Simulation summary

Formula	Symmetry	Case	Functional	Remark	Lowest principal value of the elastic dipole tensor for q = +1, E_F = E_VBM (positive = expansive) [eV]	Middle of the three eigenvalues of the elastic dipole P, charge state q = +1, Fermi level pinned at the VBM, P > 0 for expansion [eV]	Largest principal value of the elastic dipole tensor in charge state +1 with the Fermi level at the VBM (positive for lattice expansion) [eV]
4H-SiC	P63mc	C_i–P_Si, charge-state-specific ground-state geometry	DD-r2SCAN	the spin is unsure; not checked against measurements	8.4	9.0	29.1